Computed values

Im-3m Li(111) on Fddd RuGa2(010) was studied in r2SCAN+rVV10 with HSE06 band edges (remark: this method failed a lab check: a barrier's change between two metals on one substrate), where its Ec − EF at the interface equals 0.907 eV and its EF − Ev at the interface equals -0.318 eV.

Within r2SCAN+rVV10 with HSE06 band edges, Nb(110)/monolayer WSe2 (remark: this method failed a lab check: a barrier's change between two contacts, against spectra) is found to have an Ec − EF at the interface of 0.731 eV and an EF − Ev at the interface of 1.02 eV.

Within r2SCAN+rVV10 with HSE06 band edges, SrMoO4(001) with a Cd(0001) overlayer is found to have an Ec − EF at the interface of 0.823 eV.

Within r2SCAN+rVV10 with HSE06 band edges, ZnF2(101) contacted by Pd(111) (remark: this method failed a lab check: a barrier's change between two metals on one substrate) is found to have an Ec − EF at the interface of 2.22 eV and an EF − Ev at the interface of 3.93 eV.